Simulation summary

Within r2SCAN meta-GGA, In₂AgIr₂Mg₅ [P4/mbm] is found to have a principal component of the electric field gradient at the iridium site of 4.83 ×10²¹ V/m², an asymmetry parameter of the electric field gradient at Ir of 0.30, an absolute value of eQV_zz/h at the iridium nucleus of 95.2 MHz and an Ir NQR frequency ν_NQR (highest line) of 48.3 MHz.
Within r2SCAN meta-GGA, ZrRhIrPt [Pmmm] is found to have a principal component of the electric field gradient at the iridium site of -7.52 ×10²¹ V/m², an asymmetry parameter of the electric field gradient at Ir of 0.03, an absolute value of eQV_zz/h at the iridium nucleus of 148 MHz, an Ir NQR frequency ν_NQR (highest line) of 74.2 MHz, a principal component of the electric field gradient at the platinum site of -5.55 ×10²¹ V/m² and an asymmetry parameter of the electric field gradient at Pt of 0.99.
AlYSr [Cmcm] was studied in r2SCAN meta-GGA, where its principal component of the electric field gradient at the aluminum site equals -1.21 ×10²¹ V/m², its asymmetry parameter of the electric field gradient at Al equals 0.40, its absolute value of eQV_zz/h at the aluminum nucleus equals 4.30 MHz and its Al NQR frequency ν_NQR (highest line) equals 1.25 MHz.
BeIr₂Gd₂ [Immm] was studied in r2SCAN meta-GGA, where its principal component of the electric field gradient at the iridium site equals -40.4 ×10²¹ V/m² and its asymmetry parameter of the electric field gradient at Ir equals 0.51.
Within r2SCAN meta-GGA, Ga₅PtIr₄ [P4/mmm] is found to have a principal component of the electric field gradient at the platinum site of 7.63 ×10²¹ V/m² and an asymmetry parameter of the electric field gradient at Pt of 0.00.
Within r2SCAN meta-GGA, CaPdPt [Imma] is found to have a principal component of the electric field gradient at the platinum site of -25.1 ×10²¹ V/m² and an asymmetry parameter of the electric field gradient at Pt of 0.04.
PtRhLa₄Te₂ [P2/m] was studied in r²SCAN+rVV10, where its principal component of the electric field gradient at the platinum site equals -7.01 ×10²¹ V/m² and its asymmetry parameter of the electric field gradient at Pt equals 0.73.
Within r²SCAN+rVV10, IrKP [P4/nmm] is found to have a principal component of the electric field gradient at the iridium site of 8.77 ×10²¹ V/m² and an asymmetry parameter of the electric field gradient at Ir of 0.00.
Y2ScAu2 [P4/mbm] was studied in r2SCAN meta-GGA, where its principal component of the electric field gradient at the gold site equals 25.6 ×10²¹ V/m², its asymmetry parameter of the electric field gradient at Au equals 0.00, its absolute value of eQV_zz/h at the gold nucleus equals 338 MHz and its Au NQR frequency ν_NQR (highest line) equals 169 MHz.
Within r²SCAN+rVV10, HgSb₂F₁₂ [P-1] is found to have a principal component of the electric field gradient at the mercury site of 8.25 ×10²¹ V/m², an asymmetry parameter of the electric field gradient at Hg of 0.30, an absolute value of eQV_zz/h at the mercury nucleus of 77.2 MHz and a Hg NQR frequency ν_NQR (highest line) of 39.2 MHz.
Within r²SCAN+rVV10, Rb3Ce3CdS8 [R-3m] is found to have a principal component of the electric field gradient at the rubidium site of -5.63 ×10²¹ V/m², an asymmetry parameter of the electric field gradient at Rb of 0.63, an absolute value of eQV_zz/h at the rubidium nucleus of 18.2 MHz, a Rb NQR frequency ν_NQR (highest line) of 9.67 MHz, a principal component of the electric field gradient at the cadmium site of 2.19 ×10²¹ V/m² and an asymmetry parameter of the electric field gradient at Cd of 0.00.
PtIrLa₂ [P2₁/m] was studied in r2SCAN meta-GGA, where its principal component of the electric field gradient at the iridium site equals 13.5 ×10²¹ V/m², its asymmetry parameter of the electric field gradient at Ir equals 0.89, its absolute value of eQV_zz/h at the iridium nucleus equals 267 MHz, its Ir NQR frequency ν_NQR (highest line) equals 150 MHz, its principal component of the electric field gradient at the platinum site equals 16.4 ×10²¹ V/m² and its asymmetry parameter of the electric field gradient at Pt equals 0.11.
AuCoCa₂N [P4/mmm] was studied in r2SCAN meta-GGA, where its principal component of the electric field gradient at the cobalt site equals 1.24 ×10²¹ V/m².
Within r2SCAN meta-GGA, PtNi₄Ca₂Ge₃ [P-4m2] is found to have a principal component of the electric field gradient at the platinum site of -0.74 ×10²¹ V/m² and an asymmetry parameter of the electric field gradient at Pt of 0.00.
Ca2IrPt3Ge4 [P-4m2] was studied in r2SCAN meta-GGA, where its principal component of the electric field gradient at the iridium site equals -1.69 ×10²¹ V/m² and its asymmetry parameter of the electric field gradient at Ir equals 0.00.
Within r2SCAN meta-GGA, Zn₂Ir₂Th [P4/mmm] is found to have a principal component of the electric field gradient at the iridium site of -27.6 ×10²¹ V/m² and an asymmetry parameter of the electric field gradient at Ir of 0.00.
Within r2SCAN meta-GGA, Al₇AuLa₂ [P4mm] is found to have a principal component of the electric field gradient at the gold site of 1.17 ×10²¹ V/m², an asymmetry parameter of the electric field gradient at Au of 0.00, an absolute value of eQV_zz/h at the gold nucleus of 15.5 MHz and an Au NQR frequency ν_NQR (highest line) of 7.73 MHz.
Within r2SCAN meta-GGA, La8PdAu2 [C2/m] is found to have a principal component of the electric field gradient at the gold site of 22.6 ×10²¹ V/m² and an asymmetry parameter of the electric field gradient at Au of 0.39.
Within r2SCAN meta-GGA, Pt₅Hf [Cmmm] is found to have a principal component of the electric field gradient at the hafnium site of 5.33 ×10²¹ V/m², an asymmetry parameter of the electric field gradient at Hf of 0.67, an absolute value of eQV_zz/h at the hafnium nucleus of 434 MHz and a Hf NQR frequency ν_NQR (highest line) of 88.6 MHz.
Ba2Pd4AuGe3 [P-4m2] was studied in r2SCAN meta-GGA, where its principal component of the electric field gradient at the gold site equals 11.6 ×10²¹ V/m² and its asymmetry parameter of the electric field gradient at Au equals 0.00.
IrNi₂Cr [P4/mmm] was studied in r2SCAN meta-GGA, where its principal component of the electric field gradient at the iridium site equals -6.24 ×10²¹ V/m², its asymmetry parameter of the electric field gradient at Ir equals 0.00, its absolute value of eQV_zz/h at the iridium nucleus equals 123 MHz and its Ir NQR frequency ν_NQR (highest line) equals 61.6 MHz.
IrPt3Si4 [Pm] was studied in r2SCAN meta-GGA, where its principal component of the electric field gradient at the iridium site equals -7.47 ×10²¹ V/m², its asymmetry parameter of the electric field gradient at Ir equals 0.24, its absolute value of eQV_zz/h at the iridium nucleus equals 147 MHz and its Ir NQR frequency ν_NQR (highest line) equals 74.4 MHz.
Zr6PtZn [I4/mmm] was studied in r2SCAN meta-GGA, where its principal component of the electric field gradient at the platinum site equals -6.16 ×10²¹ V/m² and its asymmetry parameter of the electric field gradient at Pt equals 0.00.
Os₂Ac₃O₁₀ [C2/m] was studied in r2SCAN meta-GGA, where its principal component of the electric field gradient at the osmium site equals 19.5 ×10²¹ V/m², its asymmetry parameter of the electric field gradient at Os equals 0.78, its absolute value of eQV_zz/h at the osmium nucleus equals 405 MHz and its Os NQR frequency ν_NQR (highest line) equals 222 MHz.
Within r2SCAN meta-GGA, PtPd₃Sr₂Si₄ [P-4m2] is found to have a principal component of the electric field gradient at the platinum site of 4.43 ×10²¹ V/m² and an asymmetry parameter of the electric field gradient at Pt of 0.00.
Within r2SCAN meta-GGA, Rh2AuZn3 [P4/mmm] is found to have a principal component of the electric field gradient at the gold site of -19.2 ×10²¹ V/m², an asymmetry parameter of the electric field gradient at Au of 0.00, an absolute value of eQV_zz/h at the gold nucleus of 253 MHz and an Au NQR frequency ν_NQR (highest line) of 127 MHz.
BiSn₂Ca₅ [I4/mcm] was studied in r2SCAN meta-GGA, where its principal component of the electric field gradient at the tin site equals 23.1 ×10²¹ V/m², its asymmetry parameter of the electric field gradient at Sn equals 0.22, its principal component of the electric field gradient at the bismuth site equals 0.107 ×10²¹ V/m², its asymmetry parameter of the electric field gradient at Bi equals 0.64, its absolute value of eQV_zz/h at the bismuth nucleus equals 1.09 MHz and its Bi NQR frequency ν_NQR (highest line) equals 0.176 MHz.
Zn₃AuPd₆ [P2₁/m] was studied in r2SCAN meta-GGA, where its principal component of the electric field gradient at the gold site equals 2.12 ×10²¹ V/m², its asymmetry parameter of the electric field gradient at Au equals 0.62, its absolute value of eQV_zz/h at the gold nucleus equals 28.0 MHz and its Au NQR frequency ν_NQR (highest line) equals 14.9 MHz.
IrNiGe [Pnma] was studied in r2SCAN meta-GGA, where its principal component of the electric field gradient at the iridium site equals 8.15 ×10²¹ V/m² and its asymmetry parameter of the electric field gradient at Ir equals 0.16.
Au₂RhMg₃ [P4/mmm] was studied in r2SCAN meta-GGA, where its principal component of the electric field gradient at the gold site equals -6.50 ×10²¹ V/m², its asymmetry parameter of the electric field gradient at Au equals 0.00, its absolute value of eQV_zz/h at the gold nucleus equals 86.0 MHz and its Au NQR frequency ν_NQR (highest line) equals 43.0 MHz.
AgAuSn2 [R3m] was studied in r2SCAN meta-GGA, where its principal component of the electric field gradient at the gold site equals 6.66 ×10²¹ V/m², its asymmetry parameter of the electric field gradient at Au equals 0.00, its absolute value of eQV_zz/h at the gold nucleus equals 88.1 MHz and its Au NQR frequency ν_NQR (highest line) equals 44.1 MHz.
Within r²SCAN+rVV10, HgBiAs [R3m] is found to have a principal component of the electric field gradient at the mercury site of -5.58 ×10²¹ V/m², an asymmetry parameter of the electric field gradient at Hg of 0.00, an absolute value of eQV_zz/h at the mercury nucleus of 52.2 MHz and a Hg NQR frequency ν_NQR (highest line) of 26.1 MHz.